ScV₄Al₈ in I4/mmm was studied in r2SCAN, where its N(EF) equals 0.24 per eV per atom.